Calculated properties

- InF3(01-12), ligand transfer F* + GaCl3 → Cl* + GaFCl2, which hands Cl to a top In atom (originally bonded to 6 F), cell area 1.17 nm²: r2SCAN+rVV10 (remark: not checked against measurements) ΔE_ads before reaction (negative if bound) -1.81 eV, reaction energy at infinite separation of both reactants and products 0.03 eV, energy of the adsorbed product state with respect to the separated reactants -1.19 eV, product desorption energy 1.22 eV
- Si(110) surface with each topmost Si atom bonded to one F atom, etch step (*Si)(*SiF)2SiF + H2O(g) → (*Si)(*SiF)2Si(OH) + HF(g) (H2O replacing F), in-plane cell area of 1.25 nm²: HSE06-D3(BJ)//r2SCAN+rVV10 with a ωB97M-V cluster correction (remark: not checked against measurements) ΔE_ads prior to reaction (< 0 when bound) -0.35 eV, energy of reaction for infinitely separated reactants and products 0.20 eV, energy change on forming the adsorbed products from the separated reactants 0.47 eV
- α-cristobalite SiO2(101) bearing 2.4 OSiMe3 groups and 2.4 OH groups per nm², reaction O-H* + WF6 → O-WF5* + HF (first ligand exchange), simulation cell of area 1.63 nm²: HSE06-D3(BJ)//r2SCAN+rVV10 (remark: not checked against measurements) ΔE_ads of the pre-reaction complex (negative when bound) -0.37 eV, energy of reaction ΔE_r (reactants and products both separated) -0.05 eV, E_rxn at the preferred site among those considered (non-interacting reactants to non-interacting products) -0.11 eV, pre-desorption reaction energy E_rxn (vs. separated reactants) -0.45 eV, desorption energy of the gas-phase product 0.40 eV
- hydroxylated HfO2(-111) of the monoclinic phase, with 2.3 terminal and 2.3 bridging OH groups per nm², reaction O-TaCl4* + H2O → O-TaCl3(OH)* + HCl (co-reactant's ligand exchange; following O-H* + TaCl5 → O-TaCl4* + HCl; the grafted Ta is bonded to two O of the surface), simulation cell of area 1.31 nm²: rev-vdW-DF2//r2SCAN+rVV10 (remark: not checked against measurements; includes a rearrangement of the surface; the reference surface relaxed to a lower form; the surface rearranged as it relaxed) ΔE_ads of the pre-reaction complex (negative when bound) -1.33 eV
- SnF4(001), ligand transfer F* + AlCl2(CH3) → Cl* + AlFCl(CH3), which hands Cl to a top Sn atom (originally bonded to 6 F), 1.65 nm² cell: r2SCAN+rVV10 (remark: not checked against measurements) ΔE_ads before reaction (negative if bound) -1.32 eV, reaction energy at infinite separation of both reactants and products -0.54 eV, energy of the adsorbed product state with respect to the separated reactants -1.72 eV, product desorption energy 1.18 eV
- biaxially strained GaN(10-10) (−1.5% in plane, otherwise clean), reaction NH3(g) + CH3* → NH2* + CH4(g) (exchange with a surface group; the molecule's H atom bonds to the surface group's C atom, and the rest of the molecule stays on the surface) at a surface Ga atom, H on an adjacent N, 1.28 nm² surface cell: ωB97M-V//r2SCAN+rVV10 (remark: not checked against measurements) adsorption energy of the reactant before it reacts (negative values mean binding) -1.70 eV, E_rxn (separated products vs. separated reactants) -0.43 eV, pre-desorption reaction energy, from separated reactants to adsorbed products -0.77 eV, desorption energy of the gaseous product 0.33 eV
- diamond(100)(2×1) with each dimer atom capped by one H, etch step (*C)2(*CH)CH + I(g) → (*C)2(*CH)C• + HI(g) (I• taking H), cell area 1.01 nm²: RPBE//r2SCAN+rVV10 (remark: not checked against measurements; the gas has taken charge in one state, which semilocal DFT tends to put too low; without the halogen atom's spin-orbit coupling) ΔE_ads before reaction (negative if bound) -0.30 eV
- Ge(111) surface with each topmost Ge atom bonded to one H atom, etch step (*Ge)GeHF2 + HF(g) → *GeH + GeHF3(g) (HF breaking the last Ge-Ge back bond), in-plane cell area of 1.25 nm²: r2SCAN+rVV10 (remark: not checked against measurements) ΔE_ads prior to reaction (< 0 when bound) -0.38 eV, energy of reaction for infinitely separated reactants and products 0.08 eV, energy change on forming the adsorbed products from the separated reactants -0.15 eV, desorption energy of the gas-phase product 0.23 eV
- rutile SnO2(110), hydroxylated with 4.7 terminal OH/nm² and 4.7 bridging OH/nm², reaction O-H* + Sn(OtBu)4 → O-Sn(OtBu)3* + tBuOH (first ligand exchange), surface supercell of 1.29 nm²: rev-vdW-DF2//r2SCAN+rVV10 (remark: not checked against measurements; crowded by its periodic images; sensitive to the slab's thickness) adsorption energy of the reactant before it reacts (negative values mean binding) -0.84 eV
- α-AlF3(01-12) with one added AlF3 unit, ligand transfer F* + Zn(acac)2 → acac* + ZnF(acac), which hands acac to the added Al atom (originally bonded to 5 F), 1.92 nm² cell: HSE06-D3(BJ)//r2SCAN+rVV10 (remark: not checked against measurements) ΔE_ads before reaction (negative if bound) -2.13 eV, reaction energy ΔE = E(separated products) − E(separated reactants), lowest-energy surface structure found -0.13 eV
- hydroxylated α-Al2O3(0001), with 15.3 bridging OH per nm², reaction O-H* + NiCp2 → O-Ni(C5H5)* + CpH (first ligand exchange), 1.37 nm² cell: RPBE//r2SCAN+rVV10 (remark: not checked against measurements) adsorption energy of the reactant before it reacts (negative values mean binding) 0.23 eV, E_rxn (separated products vs. separated reactants) 1.78 eV, energy change from the separated reactants to the separated products, at the energetically preferred site found 0.88 eV, pre-desorption reaction energy, from separated reactants to adsorbed products 1.91 eV, desorption energy of the gaseous product -0.12 eV
- LiF(100), ligand transfer F* + HBr → Br* + HF, which hands Br to a top Li atom (originally bonded to 5 F), cell area 1.18 nm²: ωB97M-V//r2SCAN+rVV10 (remark: not checked against measurements) ΔE_ads before reaction (negative if bound) -0.21 eV, reaction energy at infinite separation of both reactants and products 0.28 eV, energy of the adsorbed product state with respect to the separated reactants -0.07 eV, product desorption energy 0.34 eV
- bare r-TiO2(110) (r = rutile), ligand transfer O* + PCl3 → O-PCl2* + Cl*, which hands Cl to a top Ti atom (originally bonded to 5 O), cell area 1.15 nm²: HSE06-D3(BJ)//r2SCAN+rVV10 (remark: not checked against measurements; its electronic state is in doubt; sensitive to the slab's thickness; the surface has already gained unpaired spins) ΔE_ads before reaction (negative if bound) -0.65 eV
- tetragonal SrTiO3(001) (clean, SrO-terminated), etch step CF3I(g) → CF3 (on 1 O and 2 Sr) + I (on 2 Sr), with the surface's Ti-O, Sr-O and Sr-O parted (CF3I breaking its C-I bond), cell area 1.21 nm²: RPBE//r2SCAN+rVV10 (remark: not checked against measurements) ΔE_ads before reaction (negative if bound) -0.52 eV, reaction energy relative to the separated reactants -3.11 eV
- zb-ZnS(110), bare, etch step SF4(g) → F (on 1 Zn) + SF3 (on 1 S and 1 Zn) (SF4 breaking its S-F bond), cell area 1.22 nm²: r2SCAN+rVV10 (remark: not checked against measurements) ΔE_ads before reaction (negative if bound) -0.70 eV, reaction energy relative to the separated reactants -0.13 eV
- NH2/NH-terminated a-Si3N4 (4.3 NH2 nm⁻², 4.3 NH nm⁻²), etch step (*N)2SiF2 + HF(g) → (*N)SiF3 + *NH (HF breaking the Si-N back bond, with a neighbouring group of the surface as the proton's relay; once the site has reacted with 1 HF), at the Si atom initially bonded to two F (1.59, 1.61 Å) and two N (1.73, 1.75 Å), 1.73 Å bond cleaved, 1.16 nm² surface cell: rev-vdW-DF2//r2SCAN+rVV10 (remark: not checked against measurements; a proton is already shared or passed in the adsorbed state; one patch of a glass that a learned potential made; one site of one small amorphous model; the surface is metastable, as it has a lower form) ΔE_ads prior to reaction (< 0 when bound) -0.71 eV
- Si0.5Ge0.5(100) p(2×2), clean, with buckled (asymmetric) dimers, etch step SF6(g) → 2 F (each on 1 Si) + SF4 (on 1 Ge), where the SF4 is held only through its F, with no bond from its S to the surface (SF6 breaking its S-F bond), in-plane cell area of 1.22 nm²: RPBE//r2SCAN+rVV10 (remark: not checked against measurements; one random arrangement of the alloy) ΔE_ads prior to reaction (< 0 when bound) 0.16 eV, product energy relative to the separated reactants -4.20 eV
- β-ZrF4(-111), ligand transfer F* + Zn(CH3)2 → CH3* + ZnF(CH3), which hands CH3 to a top Zr atom (originally bonded to 6 F), 1.80 nm² cell: RPBE//r2SCAN+rVV10 (remark: not checked against measurements) ΔE_ads before reaction (negative if bound) 0.32 eV, reaction energy at infinite separation of both reactants and products 1.40 eV, energy of the adsorbed product state with respect to the separated reactants 1.13 eV, product desorption energy 0.27 eV
- (10-10)-oriented AlN with one Al–OH bond per surface Al and one N–H bond per surface N, etch step *Al + *NH2 + HF(g) → *Al-F + NH3(g) (HF turning NH2 into NH3; once the site has reacted with 1 HF), in-plane cell area of 0.93 nm²: RPBE//r2SCAN+rVV10 (remark: not checked against measurements; the surface is metastable, as it has a lower form) ΔE_ads prior to reaction (< 0 when bound) -0.36 eV, energy of reaction for infinitely separated reactants and products -1.53 eV, rxn energy (sep. reactants → sep. products, best site found) -1.53 eV
- bare InP(111)A(2×2) slab, reaction AsH2C(CH3)3(g) → AsHC(CH3)3* + H* (dissociative adsorption; AsHC(CH3)3 goes to the In atom and H to the P atom) at two bonded surface atoms (bare In and bare P), surface supercell of 1.80 nm²: ωB97M-V//r2SCAN+rVV10 (remark: not checked against measurements) adsorption energy of the reactant before it reacts (negative values mean binding) -0.74 eV, reaction energy from separated reactants to product -0.99 eV
- clean GaAs(110), reaction As(CH3)3(g) → As(CH3)2* + CH3* (dissociative adsorption; As(CH3)2 goes to the As atom and CH3 to the Ga atom) at two bonded surface atoms (bare Ga and bare As), 1.35 nm² cell: rev-vdW-DF2//r2SCAN+rVV10 (remark: not checked against measurements) adsorption energy of the reactant before it reacts (negative values mean binding) -0.94 eV, reaction energy from separated reactants to product -0.86 eV
- bare InAs(110) surface, reaction H2O(g) → OH* + H* (dissociative adsorption; OH goes to the In atom and H to the As atom) at two bonded surface atoms (bare In and bare As), surface supercell of 1.57 nm²: r2SCAN+rVV10 (remark: not checked against measurements) adsorption energy of the reactant before it reacts (negative values mean binding) -0.88 eV, reaction energy from separated reactants to product 0.19 eV
- hydroxylated wurtzite ZnO(10-10), with 3.0 terminal OH, 3.0 bridging OH and 3.0 H2O per nm², etch step *Zn + *OH + HI(g) → *Zn-I + H2O(g) (HI turning OH into H2O), in-plane cell area of 1.34 nm²: r2SCAN+rVV10 (remark: not checked against measurements) ΔE_ads prior to reaction (< 0 when bound) -0.27 eV, energy of reaction for infinitely separated reactants and products -1.10 eV, energy change on forming the adsorbed products from the separated reactants -1.25 eV, desorption energy of the gas-phase product 0.15 eV
- otherwise hydrogen-covered (0001) face of 4H-SiC with bilayer steps, reaction SiH3CH3(g) → SiH2CH3* + H* (dissociative adsorption) at two neighbouring atoms of a step's edge (bare C and bare C), surface supercell of 2.62 nm²: r2SCAN+rVV10 (remark: not checked against measurements) adsorption energy of the reactant before it reacts (negative values mean binding) -0.27 eV, reaction energy from separated reactants to product -3.77 eV